Calculated properties

| formula | system | theory | total intrinsic atomic orbital charge on the outer waters [e] |
|---|---|---|---|
| WOCl₂(OH)₂(H₂O)⁻ (aq) | octahedrally coordinated, doublet spin state | ωB97M-V/SMD//B3LYP-D4 with 12 explicit outer waters | -0.02 |
| [Cu(C₂H₆O₂)(H₂O)₂]+ (solvent: water) | T-shaped, singlet, ligand bound by 1 alcohol OH, protonated at alcohol O and coordinated alcohol O; ligand, in any protonation state: ethylene glycol | ωB97M-V/SMD//B3LYP-D4 with 12 explicit outer waters | 0.30 |